* ordered Zr0.5Ti0.5Si (Pmn21): PET-MAD-S 1.6 (machine-learned potential) (remark: without LO-TO splitting) top zone-centre optical mode 418 cm⁻¹